* SnSi2Ge3 (P3m1): GGA-PBEsol cell length a 4.054 Å, c-axis length 9.983 Å, density 4.590 g/cm³, mean nearest-neighbour (NN) spacing 2.452 Å, minimum first-shell distance around Ge 2.391 Å, maximum first-shell Ge–neighbour separation r_max 2.556 Å